First-principles data

DFT (LDA) gives Mn2ZnC (R3m) (remark: doubtful: it includes the strain energy of another functional's geometry) a formation energy of -0.06 eV atom⁻¹.